1. Pb3Ti2O7 in I4/mmm: r2SCAN hole eff. mass (directional harmonic avg.) 0.481 mₑ
2. zinc-blende GeSi: SCAN atomic volume 21.3 Å^3/atom
3. AsCuK$_{2}$ in #63, at 1.5 GPa: PBE longest Cu bond length in the first coordination shell 2.345 angstrom, ΔV/V$_{0}$ -6.131 %
4. AlGa$_{5}$P$_{6}$ in #156, -1% uniaxial strain along [1-100]: GFN1-xTB (tight binding) elastic strain energy 0.724 meV per atom, uniaxial stress σ (positive in tension) -1.048 GPa